[AM05] KLaTi2O6 [Imm2], neutral K-on-La antisite, 40-atom cell (remark: doubtful): net spin magnetisation per cell = 0.229 Bohr magnetons, largest single-site spin moment (m_max) = 0.015 Bohr magnetons
[HSE06 hybrid DFT] rhombohedral Au2Cu3 [R-3m, No. 166]: average DOS within approximately ±0.4 eV of the Fermi level = 0.231 states/eV per atom
[HSE06 hybrid DFT] tetragonal TaWN [P4/nmm, No. 129]: average DOS within approximately ±0.4 eV of the Fermi level = 0.205 states/eV per atom
[r2SCAN meta-GGA] ZnAlAsS [R3m], (11-20) surface, 5.9 Å film: E_surf = 0.71 J/m^2
[DFT (PBEsol)] (110)-oriented tetragonal SrSc4Ni5 surface [P4/mmm, No. 123], 9.0 Å film: average DOS within approximately ±0.2 eV of the Fermi level = 0.692 states/eV per atom
[SevenNet-0 (machine-learned potential)] La2Ag2O5 [C2/m]: Hill-averaged shear modulus G_H = 30.88 GPa, aggregate Young's modulus Y (VRH) = 81.88 GPa, Poisson's ratio (Voigt–Reuss–Hill average) = 0.326, polycrystalline longitudinal sound velocity = 4.202 km/s, transverse sound velocity v_t of the polycrystalline aggregate = 2.136 km/s, elastic Debye temperature θ_D = 285.0 K
[HSE06 hybrid DFT] (001)-oriented orthorhombic RbTlAu2I4 surface [I222, No. 23], 13.0 Å film: conduction band minimum below the vacuum level = 2.82 eV
[DFT-LDA] cubic ordered Ba0.5Sr0.5Mg2 [F-43m, No. 216], neutral H at an interstitial site (H_{i}), 24-atom cell, from the pure elements (remark: doubtful: it includes the strain energy of another functional's geometry): defect formation energy = -0.62 eV
[HSE06 hybrid DFT] hexagonal TiIrSi [P-6m2, No. 187]: volume per atom = 14.2 Å³ per atom
[SevenNet-l3i5 (machine-learned potential)] Ag3AuO6 [P1]: B_0 = 63 GPa
[GAM] rhombohedral ordered Cd0.5Zn0.5S0.75Te0.25 [R3m, No. 160] (remark: doubtful: it includes the strain energy of another functional's geometry): ΔE_f = -0.44 eV/atom
[r2SCAN+D3(BJ)] orthorhombic Sr5Ag3 [Fmmm, No. 69], neutral missing Sr atom (VSr) (4-fold site), 32-atom cell: average DOS within approximately ±0.4 eV of the Fermi level = 0.679 states/eV per atom
[GAM] tetragonal YMnRuC2 [I-4m2, No. 119], neutral missing Mn atom (VMn), 25-atom cell, from the pure elements (remark: doubtful: it includes the strain energy of another functional's geometry): defect formation energy = 0.35 eV
[WC] cubic ordered BaHf0.5Zr0.5O3 [Fm-3m, No. 225], neutral interstitial Hf (Hf_{i}), 40-atom cell (remark: doubtful: the moment doesn't fit the electron count, so bands are partly filled on this k-mesh): calculated widest gap in the density of states around E_F = 2.196 eV, calculated HOMO-LUMO energy gap ΔE_HL = 0.000 eV
[PET-OMat-S (machine-learned potential)] cubic Rb3CrH6 [Fm-3m, No. 225], neutral missing Rb atom (VRb) (6-fold site), 40-atom cell, from the pure elements: defect formation energy = 0.81 eV
[r2SCAN meta-GGA] BaSrO2 [Cmmm]: ΔE_f = -2.76 eV/atom
[WC] tetragonal Ti2WRu [P4/mmm, No. 123]: calculated electronic band gap = 0.00 eV
[r2SCAN meta-GGA] tetragonal NaAlSi [P4/nmm, No. 129], Zn replacing Si (ZnSi), 1 in 8: substitutional energy = 0.96 eV
[DFT (PBEsol)] tetragonal Rh2PdZn3 [P4/mmm, No. 123]: ΔE_f = -0.46 eV/atom
[r2SCAN meta-GGA] La3Au2As4, (010)-cut slab, about 8 Å thick (on the ordered crystal's own axes), with Sb for the outermost As: work function Φ = 4.24 eV
[HSE06 hybrid DFT] (100)-oriented tetragonal Sr2NbO4 surface [I4/mmm, No. 139], 10.0 Å film: average DOS within approximately ±0.2 eV of the Fermi level = 0.239 states/eV per atom
[HSE06 hybrid DFT] Pt3Zn2 [R-3m] (remark: doubtful: it includes the strain energy of another functional's geometry): ΔE_f = -0.48 eV/atom
[r2SCAN meta-GGA] trigonal Mg6Ag2Ga [P-3m1, No. 164], neutral missing Mg atom (VMg) (next to 3 Ag, 1 Ga and 10 Mg), 36-atom cell: average outward breathing displacement of the defect's nearest neighbours = -0.162 Å, max. displacement of host atoms = 1.753 Å
[DFT-LDA] monoclinic Na2AcYS4 [P2/m, No. 10], As replacing S (AsS) (next to 2 Ac, 3 Na and 1 Y), 1 in 16 (remark: doubtful: differences from other cells or methods may come from unequal k-meshes, smearings or other settings): largest single-site spin moment (m_max) = 0.296 Bohr magnetons
[r2SCAN meta-GGA] orthorhombic NbPd2 [Immm, No. 71]: average DOS within approximately ±0.2 eV of the Fermi level = 0.589 states/eV per atom, Fermi-surface average of v_F = 5.709 10⁵ m/s
[BEEF-vdW] Cs2CaCd2Te4 [C2/m], neutral Cd interstitial, 36-atom cell, from the pure elements (remark: doubtful: it includes the strain energy of another functional's geometry): defect formation energy = 1.35 eV
[r2SCAN+rVV10] tetragonal RhPt3 [I4/mmm, No. 139], Ir replacing Rh (IrRh), 1 in 8: average DOS within approximately ±0.4 eV of the Fermi level = 1.506 states/eV per atom
[TPSS] monoclinic ordered Ge0.875Si0.125 [Pm, No. 6], neutral interstitial Ge (Ge_{i}), 64-atom cell, Ge-rich (remark: doubtful: it includes the strain energy of another functional's geometry): defect formation energy = 3.00 eV
[r2SCAN meta-GGA] Ca2Rh4NiB4 [Fmmm], Hf substituting for Ca, 1 in 8: substitutional energy = 0.76 eV
[PBEsol+D3(BJ)] trigonal CuCdZn2O4 [P3m1, No. 156]: average DOS within approximately ±0.4 eV of the Fermi level = 0.491 states/eV per atom, largest single-site spin moment (m_max) = 0.000 Bohr magnetons
[DFT-LDA] monoclinic ordered Sn0.5Ge0.5SSe [P21/m, No. 11], 2D sheet, 4 layers: ionisation energy = 6.02 eV
[DD-PBE0] K4RhO5 [I4], neutral O vacancy (site 1 of 2), 30-atom cell: calculated widest gap in the density of states around E_F = 2.454 eV, calculated HOMO-LUMO energy gap ΔE_HL = 2.454 eV, net spin magnetisation per cell = 9 Bohr magnetons, largest single-site spin moment (m_max) = 1.582 Bohr magnetons